Simulation summary

We ran r2SCAN on Ho₂PdGe₆ in Amm2, orthorhombic and found that its Ge 4p electron count per atom (filled states) is 2.7 and its normalized first moment of the occupied Ge 4p projected density of states about EF is -3.45 eV.
When MnFeCo2 in Imm2 is calculated with r2SCAN, the Mn 3d electron count per atom (filled states) is 5.8, the normalized first moment of the occupied Mn 3d projected density of states about EF is -2.18 eV, the Fe 3d electron count per atom (filled states) is 6.7, the normalized first moment of the occupied Fe 3d projected density of states about EF is -2.98 eV, the Co 3d electron count per atom (filled states) is 7.8 and the normalized first moment of the occupied Co 3d projected density of states about EF is -2.61 eV.
When LaHf₂Fe₉ in R3̄m, rhombohedral is calculated with r2SCAN, the Fe 3d electron count per atom (filled states) is 6.7 and the normalized first moment of the occupied Fe 3d projected density of states about EF is -2.42 eV.
When C4H6CoO6 in P21/c is calculated with r²SCAN+U+rVV10, the Co 3d electron count per atom (filled states) is 7.2, the band center ε_3d − E_VBM of occupied Co states is -2.11 eV, the H 1s electron count per atom (filled states) is 0.5, the band center ε_1s − E_VBM of occupied H states is -5.68 eV, the C 2p electron count per atom (filled states) is 2.2 and the band center ε_2p − E_VBM of occupied C states is -5.95 eV.
We ran r2SCAN on CaYCuSe₃ in Cmcm, orthorhombic and found that its Y 4d electron count per atom (filled states) is 1.9, its Cu 3d electron count per atom (filled states) is 9.8, its band center ε_3d − E_VBM of occupied Cu states is -2.00 eV, its Se 4p electron count per atom (filled states) is 5.0 and its band center ε_4p − E_VBM of occupied Se states is -2.89 eV.
We ran r2SCAN on Bi₄V₂O₁₁ in Cm, monoclinic and found that its O 2p electron count per atom (filled states) is 4.9 and its band center ε_2p − E_VBM of occupied O states is -2.56 eV.
We ran r2SCAN on Y₂Mg₃Cu₂ in C2/m, monoclinic and found that its Y 4d electron count per atom (filled states) is 2.4, its normalized first moment of the occupied Y 4d projected density of states about EF is -1.73 eV, its Cu 3d electron count per atom (filled states) is 9.7 and its normalized first moment of the occupied Cu 3d projected density of states about EF is -3.36 eV.
When Tl4TeBrF in P21/m is calculated with r²SCAN+rVV10, the Tl 6s electron count per atom (filled states) is 1.8, the band center ε_6s − E_VBM of occupied Tl states is -4.82 eV, the Tl 6p electron count per atom (filled states) is 0.9, the band center ε_6p − E_VBM of occupied Tl states is -3.66 eV, the Te 5s electron count per atom (filled states) is 1.7 and the band center ε_5s − E_VBM of occupied Te states is -10.29 eV.